Simulation summary

According to DFT-r2SCAN, Li$_4$Al$_3$ in Immm has a D$_{calc}$ of 1.570 g cm⁻³, an average nearest-neighbor distance ⟨d$_{NN}$⟩ of 2.763 angstrom, a lattice constant a of 2.779 angstrom, a lattice constant b of 4.156 angstrom, a unit cell dimension c of 19.91 angstrom and an average distance from the Li site to its 12 nearest neighbors of 2.861 angstrom. At the DFT-PBEsol level, NbAgCo$_4$ in F-43m shows a D$_{calc}$ of 9.923 g cm⁻³, an average nearest-neighbor distance ⟨d$_{NN}$⟩ of 2.480 angstrom, a lattice constant a of 6.636 angstrom and an average distance from the Co site to its 6 nearest neighbors of 2.346 angstrom. At the DFT-r2SCAN level, LiYS$_2$ in P3m1 shows a D$_{calc}$ of 2.984 g cm⁻³, an average nearest-neighbor distance ⟨d$_{NN}$⟩ of 2.499 angstrom, a lattice constant a of 3.956 angstrom, a unit cell dimension c of 6.570 angstrom and an avg. 1NN shell distance (S site) of 2.652 angstrom. According to DFT-PBEsol, CsKSbF$_6$ in P3m1 has a D$_{calc}$ of 4.187 g cm⁻³, an average nearest-neighbor distance ⟨d$_{NN}$⟩ of 2.252 angstrom, a lattice constant a of 6.246 angstrom, a unit cell dimension c of 4.787 angstrom and an average distance from the Sb site to its 6 nearest neighbors of 2.047 angstrom. According to DFT-r2SCAN, Hf2Ti2C3 in I4/mmm has a D$_{calc}$ of 8.920 g cm⁻³, an average nearest-neighbor distance ⟨d$_{NN}$⟩ of 2.178 angstrom, a lattice constant a of 4.541 angstrom, a unit cell dimension c of 8.826 angstrom and an average distance from the Ti site to its 4 nearest neighbors of 2.238 angstrom. According to DFT-r2SCAN, Sc$_3$Ru$_2$Au in Cmmm has a D$_{calc}$ of 8.628 g cm⁻³, an average nearest-neighbor distance ⟨d$_{NN}$⟩ of 2.755 angstrom, a lattice constant a of 4.589 angstrom, a lattice constant b of 13.56 angstrom, a unit cell dimension c of 3.303 angstrom and an average distance from the Au site to its 8 nearest neighbors of 2.858 angstrom. At the DFT-r2SCAN level, Ta2V4CN2 in C2 shows a D$_{calc}$ of 9.697 g cm⁻³, an average nearest-neighbor distance ⟨d$_{NN}$⟩ of 2.016 angstrom, a lattice constant a of 5.048 angstrom, a lattice constant b of 8.803 angstrom, a unit cell dimension c of 4.671 angstrom and a lattice parameter β (conventional cell) of 91.83 deg. At the rVV10 level, Sn4Se3S3 in P2/m shows a D$_{calc}$ of 5.243 g cm⁻³, an average nearest-neighbor distance ⟨d$_{NN}$⟩ of 2.751 angstrom, a lattice constant a of 6.962 angstrom, a lattice constant b of 4.030 angstrom, a unit cell dimension c of 9.390 angstrom and a lattice parameter β (conventional cell) of 103.8 deg. According to DFT-r2SCAN, Ca$_2$Pd$_3$Au in R-3m has a D$_{calc}$ of 8.527 g cm⁻³, an average nearest-neighbor distance ⟨d$_{NN}$⟩ of 2.890 angstrom, a lattice constant a of 5.490 angstrom, a unit cell dimension c of 13.35 angstrom and an average distance from the Au site to its 6 nearest neighbors of 2.731 angstrom. According to DFT-r2SCAN, AgPS$_3$ in Immm has a D$_{calc}$ of 3.168 g cm⁻³, an average nearest-neighbor distance ⟨d$_{NN}$⟩ of 2.168 angstrom, a lattice constant a of 6.988 angstrom, a lattice constant b of 7.951 angstrom, a unit cell dimension c of 8.868 angstrom and an average distance from the Ag site to its 13 nearest neighbors of 3.414 angstrom. According to r2SCAN+D3(BJ), Ba$_2$Ca$_2$IBr$_7$ in Cm has a D$_{calc}$ of 3.700 g cm⁻³, an average nearest-neighbor distance ⟨d$_{NN}$⟩ of 2.986 angstrom, a lattice constant a of 12.79 angstrom, a lattice constant b of 9.106 angstrom, a unit cell dimension c of 10.25 angstrom and a lattice parameter β (conventional cell) of 128.5 deg. According to DFT-HSE06, SnZrPb$_2$O$_7$ in C2 has a D$_{calc}$ of 8.099 g cm⁻³, an average nearest-neighbor distance ⟨d$_{NN}$⟩ of 2.098 angstrom, a lattice constant a of 7.473 angstrom, a lattice constant b of 7.506 angstrom, a unit cell dimension c of 5.384 angstrom and a lattice parameter β (conventional cell) of 91.11 deg.